Calculated properties

formula & case & theory & remark & result \\
\hline
clean Mo(110) & Mo(CO)6 adsorbed on a full inhibitor layer of butylamine (bound by BuNH2 → C4H10N* + ½ H2; 5.9 per nm²), 1.54 nm² cell & rev-vdW-DF2//r²SCAN+rVV10 & not checked against measurements & E_ads of the molecule (negative = bound) -0.31 eV \\
amorphous Ta2O5 with 4.7 OH/nm² & reaction O-[C5H13O2Si]* + Ru(EtCp)2 → O-Ru(EtCp)* + [C5H13O2Si]EtCp (Ru(EtCp)2 = bis(ethylcyclopentadienyl)ruthenium) at a full inhibitor layer of trimethoxy(propyl)silane (bound by Si(nPr)(OMe)3 + H* → SiC5H13O2* + CH4O; 1.6 per nm²), less one molecule per cell,, 1.27 nm² cell, gas at 10 Pa & transition-state theory on rev-vdW-DF2//r²SCAN+rVV10 & not checked against measurements; from a constrained structure, not a true saddle; one patch of a glass that a learned potential made; the slab has a lower form; with estimated vibrations & log10 of the surface reaction rate constant relative to the adsorbed state, k in s⁻¹, T = 250 °C -39.3 \\